DFT results

1. Mn2NF (space group I41/amd): r2SCAN meta-GGA formation enthalpy -1.30 eV/atom